Si on Ga's site next to a vacancy of Zn in InGaZnO4 (space group P2/m) (an ordered alloy) was studied in DFT (r2SCAN) (remark: the host may rearrange around Si_Ga–v_Zn(+2); a lower state of Si_Ga–v_Zn(+2) may be missing), where its ε(-/2+) − Ev equals -0.05 eV.

Interstitial K in K3Al2As3 (space group P21/m) was studied in hybrid DFT (HSE06), where its ε(0/+) − Ev equals 2.05 eV and its Ec − ε(0/+) equals 0.04 eV.

Within hybrid DFT (HSE06), an O self-interstitial (Oᵢ) in ordered Hg₀.₅Cd₀.₅O (space group C2/m, no. 12) (remark: The perfect crystal gains by a distortion that a defect or a carrier set off in the larger supercell, so it is probably unstable at 0 K, and these numbers are for the undistorted form) is found to have an ε(0/+) − Ev of 0.38 eV and an Ec − ε(0/+) of 1.60 eV.

Within hybrid DFT (HSE06), an O self-interstitial (Oᵢ) in YBS₃O₁₂ (space group C2/c, no. 15) is found to have an ε(0/+) − Ev of 1.51 eV, an Ec − ε(0/+) of 6.06 eV, an ε(-/0) − Ev of 3.79 eV, an Ec − ε(-/0) of 3.77 eV, an ε(2-/-) − Ev of 3.93 eV and an Ec − ε(2-/-) of 3.63 eV.

Within hybrid DFT (HSE06), the H interstitial (Hᵢ) in Sc₂Se₂S (space group C2/m, no. 12) (remark: further charges may be stable) is found to have an ε(-/+) − Ev of 1.48 eV and an Ec − ε(-/+) of 0.05 eV.

Ag-site Fe (Fe_Ag) in SrAgP (strontium silver phosphide) (space group P6₃/mmc, no. 194) was studied in r²SCAN with HSE06 band edges, where its ε(0/+) − Ev equals 0.11 eV and its Ec − ε(0/+) equals 0.78 eV.

Al-site Si (Si_Al) in In₂AlN₃ (indium aluminum nitride) (space group Cmc2₁, no. 36) was studied in hybrid DFT (HSE06), where its ε(0/+) − Ev equals 2.04 eV and its Ec − ε(0/+) equals 0.02 eV.

Within hybrid DFT (HSE06), Al-site Ta (Ta_Al) in Al₇BN₈ (space group Cm, no. 8) (Wyckoff position 4b at (0.34, 0.24, 0.17)) is found to have an ε(2-/-) − Ev of 4.94 eV and an Ec − ε(2-/-) of 0.12 eV.

S-site P (P_S) in YAuS₂ (yttrium gold sulfide) (space group R3̄m, no. 166) was studied in r²SCAN+rVV10 with HSE06 band edges, where its ε(-/0) − Ev equals 0.96 eV and its Ec − ε(-/0) equals 1.80 eV.

Within r²SCAN with HSE06 band edges, the H interstitial (Hᵢ) in wurtzite-derived MgGeN₂ is found to have an ε(-/+) − Ev of 3.25 eV and an Ec − ε(-/+) of 0.89 eV.

Within hybrid DFT (HSE06), an O self-interstitial (Oᵢ) in columbite MgNb₂O₆ is found to have an ε(0/+) − Ev of 1.51 eV, an Ec − ε(0/+) of 3.80 eV, an ε(2-/0) − Ev of 3.15 eV and an Ec − ε(2-/0) of 2.16 eV.

Within r²SCAN with HSE06 band edges, In-site Al (Al_In) in c-In₂O₃ (crystallographic site 8a located at 0, 0, 0) is found to have an ε(0/+) − Ev of 0.55 eV and an Ec − ε(0/+) of 2.05 eV.